Q: What does HSE06 give for Cs2Rb2AuBr2Cl (space group No. 10)?
A: The average of the 6 shortest interatomic distances from the Cs site is 3.567 Å.